{"formula": "alpha-Al2O3", "sg": "R-3c, No. 167", "case": "v_O-v_O, spin state with total moment 0 μB for defect charge +2 and 1 μB for defect charge +1", "xc": "DD-r²SCAN", "mass-weighted structural difference ΔQ = (Σ mi ΔR_i²)^½ between charge states +2 and +1 [amu^½ Å]": 1.46, "largest atomic displacement between the +2 and +1 charge states [Å]": 0.13}
{"formula": "zinc-blende GaSb", "sg": "F-43m", "case": "O on Sb's site, net spin 0 μB at charge +1 and 1 μB at charge 0", "xc": "DD-r²SCAN", "remark": "one charge is never the lowest (negative U)", "mass-weighted structural difference ΔQ = (Σ mi ΔR_i²)^½ between charge states +1 and 0 [amu^½ Å]": 5.43, "largest atomic displacement between the +1 and 0 charge states [Å]": 0.59}
{"formula": "argutite (GeO2)", "case": "N_O center, total magnetization (μB): 1 for q = +2, 0 for q = +1, metastable minimum for q = +2", "xc": "HSE06", "remark": "one charge is never the lowest (negative U)", "mass-weighted structural difference ΔQ = (Σ mi ΔR_i²)^½ between charge states +2 and +1 [amu^½ Å]": 3.08, "largest atomic displacement between the +2 and +1 charge states [Å]": 0.38}
{"formula": "baddeleyite-type HfO2", "case": "Ba_Hf-v_O, O site type: 3 × Hf at mean 2.08 Å, spin polarization 1 μB at q = +1 and 0 μB at q = 0", "xc": "DD-r²SCAN", "remark": "one charge is never the lowest (negative U)", "mass-weighted structural difference ΔQ = (Σ mi ΔR_i²)^½ between charge states +1 and 0 [amu^½ Å]": 3.01, "largest atomic displacement between the +1 and 0 charge states [Å]": 0.29}
{"formula": "diamond cubic Si", "sg": "Fd-3m", "case": "B on Si's site next to interstitial Si, net spin 1 μB at charge 0 and 0 μB at charge -1", "xc": "r²SCAN", "remark": "one charge is never the lowest (negative U)", "mass-weighted structural difference ΔQ = (Σ mi ΔR_i²)^½ between charge states 0 and -1 [amu^½ Å]": 2.01, "largest atomic displacement between the 0 and -1 charge states [Å]": 0.24}
{"formula": "HfZrO4", "sg": "Pc, No. 7", "case": "La_Zr-v_O, O site, 1 Hf + 2 Zr neighbours at a mean 2.11 Å, net moment 1 μB at charge +2 and 0 μB at charge +1", "xc": "HSE06", "mass-weighted structural difference ΔQ = (Σ mi ΔR_i²)^½ between charge states +2 and +1 [amu^½ Å]": 3.12, "largest atomic displacement between the +2 and +1 charge states [Å]": 0.27}
{"formula": "C", "sg": "Fd-3m", "case": "N on C's site next to a vacancy of C, net spin 0 μB at charge +1 and 1 μB at charge 0", "xc": "r²SCAN", "remark": "may be a broken-symmetry spin state", "mass-weighted structural difference ΔQ = (Σ mi ΔR_i²)^½ between charge states +1 and 0 [amu^½ Å]": 0.36, "largest atomic displacement between the +1 and 0 charge states [Å]": 0.04}
{"formula": "cubic Y2O3", "sg": "Ia-3, No. 206", "case": "H_i center, total magnetization (μB): 1 for q = 0, 0 for q = -1, metastable minimum for q = 0", "xc": "r²SCAN", "remark": "one charge is never the lowest (negative U)", "mass-weighted structural difference ΔQ = (Σ mi ΔR_i²)^½ between charge states 0 and -1 [amu^½ Å]": 2.81, "largest atomic displacement between the 0 and -1 charge states [Å]": 0.15}
{"formula": "zincblende ZnS", "case": "Ag_Zn center, spin state with total moment 2 μB for defect charge +1 and 1 μB for defect charge 0", "xc": "HSE06", "mass-weighted structural difference ΔQ = (Σ mi ΔR_i²)^½ between charge states +1 and 0 [amu^½ Å]": 2.15, "largest atomic displacement between the +1 and 0 charge states [Å]": 0.09}
{"formula": "InGaZnO4", "sg": "P2/m, No. 10", "case": "W_In-v_Ga, ordered cation arrangement, at the In site with 6 O nearest neighbours, mean distance 2.19 Å, net magnetization 0 μB in charge state 0 and 1 μB in charge state -1, metastable structure in charge state 0", "xc": "HSE06", "remark": "the same atoms are lower as another defect", "mass-weighted structural difference ΔQ = (Σ mi ΔR_i²)^½ between charge states 0 and -1 [amu^½ Å]": 4.89, "largest atomic displacement between the 0 and -1 charge states [Å]": 0.47}
{"formula": "a Ga vacancy near the interface of Al2SiO5 on GaN(0001)", "case": "4.1 Å into the GaN from interface 2, the N face, (000-1), of GaN against Al2SiO5, at a site bonded to 4 N", "xc": "HSE06", "remark": "one site in one model; the defect moves or rebonds away from this site; not converged with the cell's size; this method missed its lab check; includes rebonding", "mass-weighted atomic displacement on charge capture or emission, ΔQ (+2/0) [amu^½ Å]": 12.3}
{"formula": "rutile SnO2", "case": "Y_Sn center, spin state with total moment 1 μB for defect charge 0 and 0 μB for defect charge -1", "xc": "HISS", "mass-weighted structural difference ΔQ = (Σ mi ΔR_i²)^½ between charge states 0 and -1 [amu^½ Å]": 3.46, "largest atomic displacement between the 0 and -1 charge states [Å]": 0.17}